DFT results

crystal	space group	case	functional	r2SCAN rms vibrational amplitude of Ba per Cartesian direction at 298 K [angstrom]
cubic Ba<sub>4</sub>Be<sub>4</sub>Si<sub>19</sub>	I-43m, cubic	element: Ba	r²SCAN, harmonic	0.093